Simulation summary

* Ba3Rh7B2 in R-3m: r²SCAN nearest neighbours (Rh–B) 2.18 Å, nearest neighbours (Rh–Rh) 2.71 Å, nearest neighbours (Ba–Rh) 3.17 Å
* rhombohedral MgHfF6 in No. 148: r²SCAN elastic constant (C11) 43.6 GPa, elastic constant (C12) -28.1 GPa, elastic constant (C13) 9.7 GPa, elastic constant (C33) 69.4 GPa, elastic constant (C44) 29.6 GPa, elastic constant (C14) -14.9 GPa
* ScHfV2O6 in P1: r²SCAN+U shifted to the HSE06 gap calculated onset above band gap 0.07 eV, onset of direct absorption at 10 per μm 1.78 eV, efficiency of an ideal solar cell 0.5 μm thick by direct absorption 17.2 %
* rhombohedral Ag3CuSb3Se8 in No. 166: r²SCAN nearest neighbours (Cu–Se) 2.62 Å, nearest neighbours (Ag–Se) 2.79 Å, nearest neighbours (Sb–Se) 2.83 Å
* Ba2Sr2Sn15 in R-3m: r²SCAN states at the Fermi level per eV per atom of its element (Ba 5d) 0.49, states at the Fermi level per eV per atom of its element (Sr 4d) 0.40, states at the Fermi level per eV per atom of its element (Sn 5s) 0.096, states at the Fermi level per eV per atom of its element (Sn 5p) 0.46
* Zr3Pd2 in P4/mbm: r²SCAN interband ε2 (3 eV) 10, interband ε2 (5 eV) 8.3
* triclinic K2Pd(SO4)2 in No. 2: r²SCAN field gradient Vzz (K) 1.43 ×10²¹ V/m², field gradient's asymmetry (K) 0.71, quadrupole coupling size (K) 2.08 MHz, highest NQR line (K) 1.12 MHz, field gradient Vzz (S) -3.06 ×10²¹ V/m², field gradient's asymmetry (S) 0.71
* monoclinic SrCePuN3 in No. 11: r²SCAN mean electron effective mass 10.00 electron masses
* SrCa2Rh6P6 in Immm: r²SCAN volume 16.9 Å³ per atom
* VPd6Te in P4/mmm: r²SCAN states at the Fermi level 0.74 per eV per atom
* RbAgZrSe2S in P21/m: r²SCAN+rVV10 band centre from the valence band top (filled shells, Se 4p) -2.62 eV, electrons per atom (filled shells, S 3p) 4.8, band centre from the valence band top (filled shells, S 3p) -3.17 eV
* monoclinic BaSr5Te6 in No. 12: r²SCAN+rVV10 shear modulus 22.2 GPa, Young's modulus 55.3 GPa, Poisson ratio 0.24, density 4.88 g/cm³, hydrostatic bulk modulus 35.8 GPa, universal anisotropy index 1.1
* Ba2Pd6SnB in R-3m: r²SCAN unscreened plasma energy of free electrons 2.85 eV, least unscreened plasma energy over polarisations 2.76 eV, lowest plasmon 10.96 eV, sunlight absorbed by an opaque piece 46 %, daylight through a 10 nm film 30 %, width of hyperbolic range 0.00 eV
* monoclinic LiGaCl4 in No. 14: HSE calculated band gap 6.06 eV
* orthorhombic LiRh3 in No. 44: r²SCAN permittivity at 633 nm (ε1) -21, permittivity at 633 nm (ε2) 36
* tetragonal GaTiVO6 in No. 102: r²SCAN mean Bader charge (Ga) 2.05 e, mean Bader charge (Ti) 2.37 e, mean Bader charge (V) 2.41 e, mean Bader charge (O) -1.14 e